DFT results

Formula, Space group, Case, Functional, Remark, Result
Nd₄MgIr (1 1 0), F4̄3m, "Mg termination above Ir, 5 Nd and Nd₆Mg₂Ir₂", r2SCAN meta-GGA, -, specific surface energy 1.1 J m⁻²
RuPSe, P2₁/c, point defect V_P, r2SCAN with HSE06 band edges, further charges may be stable, (0/−) acceptor level above the valence band 0.06 eV; (0/−) acceptor level below the conduction band 0.76 eV